Compound; Symmetry; Functional; Total IR intensity per unit volume [km/mol per Å³]
VZrO4; P2/c; r²SCAN; 138.14